formula & symmetry & theory & length of lattice vector a [angstrom] & unit-cell parameter b [angstrom] & lattice parameter c [angstrom] & density [g/cm³] & average nearest-neighbor distance [angstrom] & ∠(a, c) of the conventional cell [deg] \\
\hline
NbMoSe4 & Cm & r2SCAN+D3(BJ) & 12.80 & 3.388 & 5.873 & 6.658 & 2.546 & 98.86 \\